Computed values

Task: estimate the r2SCAN meta-GGA result for a Ni/AlGaSb2(001) Schottky junction.
Answer: areal energy density of the interface 0.52 J m⁻²

Task: estimate the r2SCAN meta-GGA result for the 193Ir Mössbauer parameters of Al4AuIrY2 (Amm2, no. 38).
Answer: quadrupolar splitting for Ir 1.54 mm/s, principal EFG component Vzz at the Ir site 9.98 ×10²¹ V/m² and Ir quadrupolar asymmetry parameter ηQ 0.02

Task: estimate the r2SCAN with spin–orbit coupling result for Fe3Rh4Si (I4/mmm, no. 139).
Answer: Rh orbital magnetic moment (spin quantization axis along c) 0.035 μ_B and orbital contribution to the Rh magnetic moment with spins oriented along the a axis 0.036 μ_B

Task: estimate the HSE06 with spin–orbit coupling result for electrons in ScAlO3 (P21/m).
Answer: 600 K Seebeck coefficient when doped to 1e+18 carriers per cubic centimeter -722 μV/K, 600 K Seebeck coefficient when doped to 1e+19 carriers per cubic centimeter -524 μV/K, 600 K Seebeck coefficient when doped to 1e+20 carriers per cubic centimeter -328 μV/K and 600 K Seebeck coefficient when doped to 1e+21 carriers per cubic centimeter -148 μV/K

Q: What does r2SCAN+rVV10 give for the 197Au Mössbauer spectrum of AuOsBr6 (C2/m)?
A: The quadrupolar splitting for Au is 0.98 mm/s, the principal EFG component Vzz at the Au site is 8.06 ×10²¹ V/m² and the Au quadrupolar asymmetry parameter ηQ is 0.95.

Task: estimate the r2SCAN meta-GGA result for AuBa6P (P-31c, no. 163).
Answer: spin polarization P at the Fermi energy -24 %

Q: What does r2SCAN meta-GGA give for Cd2F6Hg (P4_2/mnm, no. 136)?
A: The principal EFG component Vzz at the Hg site is 12.9 ×10²¹ V/m², the Hg quadrupolar asymmetry parameter ηQ is 0.01, the magnitude of CQ(Hg) is 120 MHz and the highest Hg NQR frequency is 60.2 MHz.

Q: What does r2SCAN meta-GGA give for the 193Ir Mössbauer parameters of Al2Ir2Mg (P4/mbm, no. 127)?
A: The quadrupolar splitting for Ir is -5.12 mm/s, the principal EFG component Vzz at the Ir site is -33.0 ×10²¹ V/m² and the Ir quadrupolar asymmetry parameter ηQ is 0.17.